compound & space group & system & functional & remark & result \\
\hline
gas-phase reaction [Y(iBu)3]2 → 2 Y(iBu)3 & - & - & r²SCAN-D4//PBE0-D3(BJ) & not checked against measurements & ΔH_diss at 298 K 189.5 kJ mol⁻¹ \\
monoclinic HfO₂ & P2₁/c & N interstitial paired with a H interstitial, charge 0, C1 symmetry, local vibrational mode: the 3rd highest of 4, a bend or wag of H across its bond to N & r²SCAN & - & proportion of the vibrational mode's kinetic energy localised on the hydrogen of the defect 0.93; proportion of the vibrational mode's kinetic energy localised on the nitrogen of the defect 0.05 \\
a-In–Ga–Zn–O with cation ratio In:Ga:Zn = 2:1:1 & - & O atom (bonded to 2 In and 1 Ga; 3.48 Å from the defect) at interstitial H (charge +1; as a hydroxyl; nearest metals Zn at 2.6 Å, In at 2.6 Å, In at 2.6 Å, Zn at 3.0 Å and Ga at 3.0 Å) & LAK on r²SCAN geometries & such values missed their lab check; a learned potential made the glass & C_Q(¹⁷O) 4.66 MHz \\
reaction SiC* → C* + Si* on Si-terminated tetragonal MoSi2(112) & - & - & optB88-vdW//rev-vdW-DF2 & not checked against measurements; the surface itself rearranges & reaction energy relative to isolated adsorbed species, without coadsorbate interactions 0.81 eV \\
reaction Al(N(CH3)2)(CH3)* → Al(CH3)* + N(CH3)2* on Mo(321) & - & - & harmonic transition-state theory on r²SCAN+rVV10//rev-vdW-DF2 & the same calculation in rev-vdW-DF2 missed its lab check on barriers & decadic logarithm of the forward rate coefficient in s⁻¹ at 200 °C 11.6; decadic logarithm of the forward rate coefficient in s⁻¹ at 300 °C 11.9; decadic logarithm of the forward rate coefficient in s⁻¹ at 400 °C 12.1; log10 of the reverse rate constant in s⁻¹ at 300 °C, per site at unit coverages 5.6 \\
bare W(110) surface & - & reaction [C2H3O2]* + MoO2Cl2 → Cl* + [C2H3O2]MoO2Cl* at a full inhibitor layer of acetic acid (bound by AcOH → C2H3O2* + ½ H2; 7.4 per nm²), at a gas pressure of 10 Pa, in a 1.48 nm² simulation cell & transition-state theory on r²SCAN+rVV10 & not checked against measurements; an unconfirmed saddle; the adsorbed precursor is ionized, so this holds only at about one per cell; with estimated vibrations & base-10 logarithm of the Arrhenius A factor for reaction from the adsorbed precursor state in s⁻¹ at 400 °C 11.6; log k (base 10, k in s⁻¹) for the surface reaction from the adsorbed state at 400 °C -3.6 \\
amorphous TiO₂ with 4.1 OH/nm² & - & reaction [C2H5O]* + HfCl4 → Cl* + [C2H5O]HfCl3 at a full inhibitor layer of ethanol (bound by EtOH + OH* → C2H5O* + H2O; 4.1 per nm²), less one molecule per cell,, 1.46 nm² periodic slab model & HSE06-D3(BJ)//r²SCAN+rVV10 & not checked against measurements; in the adsorbed product the ligand only bridges to the surface; one patch of a glass that a learned potential made & reaction energy to the adsorbed products, relative to the separated reactants -1.96 eV \\
amorphous InGaZnO₄ with 6.9 OH/nm² & - & reaction O-H* + HfCl4 → O-HfCl3* + HCl (first ligand exchange), 1.16 nm² simulation cell & r²SCAN+rVV10 & this method missed its lab check on barriers; one patch of a glass that a learned potential made & transition state energy with respect to the isolated reactants -1.61 eV; Eb,rev referenced to the adsorbed products 0.28 eV \\
body-centered cubic V & - & - & rev-vdW-DF2 & has imaginary modes & nearest-neighbour V-V distance 2.577 Å \\
bare Ru(0001) surface & - & band of the antisymmetric deformation of CH3 bonded to C (2 modes per cell) at the reacting site before the step Et* + H* → C2H6 (earlier: C2H6 dissociates at a bond to H), slab model with a cell area of 1.0 nm² & r²SCAN+rVV10 & such values missed their lab check in r2SCAN+rVV10 & harmonic band position averaged over modes with intensities as weights 1466 cm⁻¹; harmonic frequency of the deuterated isotopologue (D replacing H) 1053 cm⁻¹ \\
gas-phase reaction Ru(OAc)2 → Ru(OAc) + OAc & - & - & ωB97M(2)//PBE0-D3(BJ) & not checked against measurements & bond dissociation enthalpy at 298 K 469.9 kJ mol⁻¹ \\
gaseous RhOCl & - & name: chlorooxorhodium & ωB97M-V//ωB97X-D3(BJ) & not checked against measurements & vertical electron affinity (VEA) 2.45 eV; EA (adiabatic) 3.04 eV; anion vertical detachment energy 3.21 eV \\
an adlayer of NH on Si-terminated C49-TiSi2(021) (axes a < c < b) & - & 1.36 nm² cell & rev-vdW-DF2 & - & work function at an adsorbate density of 5.9 nm⁻² 3.68 eV; Δq_Bader per adsorbate (mean, negative for electron gain) at 5.9 nm⁻² -1.40 e; work function at an adsorbate density of 7.4 nm⁻² 3.36 eV; Δq_Bader per adsorbate (mean, negative for electron gain) at 7.4 nm⁻² -1.42 e \\
bixbyite In₂O₃ & - & In monovacancy paired with a Si-for-In substitution, charge -2, on the In site with 6 O at 2.18 Å and the In site with 6 O at 2.13 to 2.23 Å, atom: In with 6 O at 2.07 to 2.41 Å, 3.3 Å from the defect & r²SCAN & - & ground-state partial charge on indium from Bader analysis 1.94 e; Bader charge difference Δq of In (defective minus pristine crystal) 0.01 e \\
an O vacancy with added 2 H near the interface of amorphous SiO2 on amorphous InGaZnO4 & - & 1.3 Å into the amorphous InGaZnO4 from interface 1 & HSE06 & one site in one model; a lower structure may be missing; not checked against measurements & energy released on binding 2 free H atoms at constant charge +2 5.53 eV; energy required to remove 2 H as free atoms, with EF at the CBM of amorphous InGaZnO₄ 5.53 eV \\
single Ru adatom on one layer of pseudomorphic Pd on Cu(100) & - & - & PBEsol & the same calculation in r2SCAN+rVV10 missed its lab check on metal adatoms; the adatom is metastable, as it's lower once it enters or rearranges the surface; the adatom is partly embedded, or the surface buckles under it; the added element's arrangement is assumed & E_ads (vs. isolated atom, negative = bound) -4.864 eV \\
Fd-3m Ge_(1−x)Tl_x with x = 0.781% (3.4×10²⁰ substitutional Tl atoms per cm³) & - & neutral dopants in a periodic supercell, undoped r2SCAN lattice parameters, without SOC, CBM taken at L & TASK on r²SCAN geometries & the same calculation in HSE06 missed its lab check & blue shift of the absorption edge of the undoped host at the same hole concentration in jellium 0.454 eV; hole optical mass in the jellium-doped pure host at equal carrier density 0.250 m_0; unscreened Drude plasma frequency of the pure host with equivalent jellium-compensated hole doping 1.37 eV \\
Ni adatom on a freestanding GaS monolayer & - & - & r²SCAN+rVV10+SOC & such values missed their lab check & (+2/+1) defect level above the top of the valence band -0.84 eV; (+2/+1) defect level below the bottom of the conduction band 3.65 eV; position of the +2/+1 defect transition level relative to E_vac -7.33 eV; (+1/0) defect level above the top of the valence band 0.29 eV; (+1/0) defect level below the bottom of the conduction band 2.51 eV; position of the +1/0 defect transition level relative to E_vac -6.20 eV \\
transition state for the gas-phase protolysis reaction MoO₂Cl₂ + HCOOH → MoO₂(HCOO)Cl + HCl & - & via the spin-singlet route & ωB97X-D3(BJ) & - & forming H–Cl bond length 1.37 Å; Mayer bond order of the developing hydrogen–chlorine bond 0.77 \\
HfZrO4 & Pc & vacancy of Hf, polar orthorhombic phase, Hf and Zr in alternate (001) planes, charge -2, atom: O with 1 O at 1.48 Å, 1 Hf at 2.13 Å and 2 Zr at 2.27 to 2.76 Å, 2.1 Å from the defect & HSE06 ΔSCF on r²SCAN geometries & such values missed their lab check & ΔEB(O 1s) relative to the same site in the perfect lattice 1.81 eV; O 1s core-level binding energy shift relative to the average over O sites in the perfect crystal 1.57 eV \\
glassy SiO₂ of low density & - & one HF molecule, guest stationary in the most stable position of one cell, its centre 2.63 Å from the nearest atom of the empty glass, nearest guest–host pair H–O at 1.71 Å & r²SCAN+rVV10 & the glass is a bond-switching model & highest harmonic frequency of the guest (host atoms fixed) 3650 cm⁻¹; 2nd highest harmonic vibrational wavenumber of the guest in the rigid glass 700 cm⁻¹; harmonic wavenumber ν̃ of the 3rd highest guest mode in a rigid glass matrix 600 cm⁻¹; harmonic vibrational frequency of the guest's 4th highest mode with the glass atoms frozen 170 cm⁻¹; harmonic vibrational frequency of the guest's 5th highest mode with the glass atoms frozen 60 cm⁻¹; harmonic vibrational frequency of the guest's 6th highest mode with the glass atoms frozen 40 cm⁻¹ \\
the second transition state in the aqueous cleavage of the Si-O bond of SiH3-OH by HF2⁻ & - & 3 further explicit waters, etchant at 1 mol/L, associative path; at this point: 2 H transfers & ωB97M-V/SMD//B3LYP-D4 & - & Si-O Wiberg bond order (bond to the leaving group) 0.46; IAO partial charge of the central Si 1.05 e; IAO charge q(O) of the leaving atom -0.84 e \\
O vacancy near the a-Al₂O₃/c-In₂O₃(001) (bixbyite) interface & - & 0.1 Å into the amorphous Al2O3 from interface 1, total charge +1, reaction: H in the O vacancy → the vacancy + H on a nearby anion & r²SCAN + transition-state theory with a kT/h prefactor & one path at one site in one model; not checked against measurements & log10(kf/s⁻¹) with zero-point energy correction at 125 °C 1.6; log10(kf/s⁻¹) with zero-point energy correction at 400 °C 6.4; log10 k_−1 (k_−1 in s⁻¹, reverse step, ZPE-corrected) at 125 °C 0.9; log10 k_−1 (k_−1 in s⁻¹, reverse step, ZPE-corrected) at 400 °C 6.0 \\
one N atom replacing one O atom in amorphous In-Zn oxide (In:Zn atomic ratio 2:1) & - & site: O, original bonds: O–In 2.09 Å, O–In 2.09 Å, O–In 2.12 Å & HSE06 & a learned potential made the glass; not checked against measurements, and a related check on crystals missed; one site in one model; includes a lasting rearrangement of the glass & (+1/−1) defect level above the top of the valence band 1.90 eV \\